According to r2SCAN-L, Mg6Si2N (space group Fm-3m) has a density of electronic states g(E) within roughly 0.2 eV on either side of the Fermi level of 0.433 states/eV per atom.
According to PBEsol+SOC, CrSnO2 (space group P63/mmc) (remark: doubtful: the average over energy may be far from the value at the Fermi level itself, and can even change the other way) has a density of electronic states g(E) within roughly 0.2 eV on either side of the Fermi level of 0.131 states/eV per atom.
At the LDA level, CoAlSi (space group P21/m) (at 9 GPa) shows a density of electronic states g(E) within roughly 0.2 eV on either side of the Fermi level of 0.465 states/eV per atom.
At the HSE06 level, SrMgLa2 (space group Fm-3m) shows a density of electronic states g(E) within roughly 0.2 eV on either side of the Fermi level of 0.756 states/eV per atom, a mean Fermi speed of 4.407 10⁵ m/s, a Hill-averaged shear modulus G_H of 14.69 GPa, an aggregate Young's modulus Y (VRH) of 37.04 GPa, a stiffness matrix element C11 of 33.21 GPa and a stiffness matrix element C12 of 22.09 GPa.
According to AM05+U+SOC, PdSiSO2 (space group Pmma) (at 4 GPa) has a density of electronic states g(E) within roughly 0.2 eV on either side of the Fermi level of 0.099 states/eV per atom.
According to LDA (VWN), TaW2Mo5 (space group I4/mmm) has a density of electronic states g(E) within roughly 0.2 eV on either side of the Fermi level of 0.504 states/eV per atom.
At the LDA (VWN) level, Ti4WPd3 (space group P4/mmm) shows a density of electronic states g(E) within roughly 0.2 eV on either side of the Fermi level of 1.235 states/eV per atom.
At the WC level, LaCuP (space group P63/mmc) (using the LaRhP cell parameters) (remark: doubtful: the average over energy may be far from the value at the Fermi level itself, and can even change the other way) shows a density of electronic states g(E) within roughly 0.2 eV on either side of the Fermi level of 0.816 states/eV per atom.
At the rSCAN level, Ca2PtGaO6 (space group R-3) (at 4 GPa) shows a density of electronic states g(E) within roughly 0.2 eV on either side of the Fermi level of 0.508 states/eV per atom.
At the r2SCAN+rVV10 level, SnIn2S2Te2 (space group R3m) shows a density of electronic states g(E) within roughly 0.2 eV on either side of the Fermi level of 0.249 states/eV per atom.
According to mBEEF, V3Mo5 (space group Im-3m) has a density of electronic states g(E) within roughly 0.2 eV on either side of the Fermi level of 0.510 states/eV per atom.
According to r2SCAN, Sc3CoAl3Si2 (space group P-62m) has a density of electronic states g(E) within roughly 0.2 eV on either side of the Fermi level of 0.315 states/eV per atom.
According to LDA, Ni2Cd3 (space group P-3m1) (using the Pd2Cd3 cell parameters) has a density of electronic states g(E) within roughly 0.2 eV on either side of the Fermi level of 0.615 states/eV per atom.
At the r2SCAN level, Ta2HfMoP4 (space group Pmm2) shows a density of electronic states g(E) within roughly 0.2 eV on either side of the Fermi level of 0.207 states/eV per atom.
At the PBEsol level, NbPd4 (space group I4/m) (-1% equibiaxial strain in (001)) shows a density of electronic states g(E) within roughly 0.2 eV on either side of the Fermi level of 0.800 states/eV per atom, a strain-induced change in total energy of 2.220 meV atom⁻¹ and a half-trace of the in-plane stress tensor (compression negative) of -2.325 GPa.
At the HSE06 level, Ti2Al (space group P63/mmc) shows a density of electronic states g(E) within roughly 0.2 eV on either side of the Fermi level of 0.741 states/eV per atom.
According to r2SCAN+SOC, Hf6CNO (space group P312) (-1.5% uniaxial strain along [1-100]) has a density of electronic states g(E) within roughly 0.2 eV on either side of the Fermi level of 0.604 states/eV per atom.
According to SCAN, Ba4ZnAl (space group P4/mmm) (remark: doubtful) has a density of electronic states g(E) within roughly 0.2 eV on either side of the Fermi level of 0.726 states/eV per atom.
At the r2SCAN level, Nb5Si (space group Cmmm) shows a density of electronic states g(E) within roughly 0.2 eV on either side of the Fermi level of 0.747 states/eV per atom, a ħω_p (directional average) of 3.718 eV and a directionally averaged resistivity–mean free path product of 13.96 10⁻¹⁶ Ω m².
At the PBEsol level, Ba2IrZnN (space group P4/mmm) shows a density of electronic states g(E) within roughly 0.2 eV on either side of the Fermi level of 0.458 states/eV per atom, a Hill-averaged shear modulus G_H of 31.00 GPa, an aggregate Young's modulus Y (VRH) of 80.46 GPa, a stiffness matrix element C11 of 100.9 GPa, a stiffness matrix element C12 of 18.40 GPa and a stiffness matrix element C13 of 31.11 GPa.
At the r2SCAN level, RuRh2Pt (space group I-4m2) shows a density of electronic states g(E) within roughly 0.2 eV on either side of the Fermi level of 1.169 states/eV per atom and a mean Fermi speed of 4.613 10⁵ m/s.
According to optB86b-vdW, Sc2TiC2 (space group C2/c) (using the Sc2VC2 cell parameters) has a density of electronic states g(E) within roughly 0.2 eV on either side of the Fermi level of 0.578 states/eV per atom.
According to LDA, SrScZn2Ga2 (space group P-3m1) (on the lattice of SrYZn2Ga2) has a density of electronic states g(E) within roughly 0.2 eV on either side of the Fermi level of 0.425 states/eV per atom.
According to AM05, Hf4NiZn (space group Cmmm) (using the Hf4PdZn cell parameters) has a density of electronic states g(E) within roughly 0.2 eV on either side of the Fermi level of 0.572 states/eV per atom.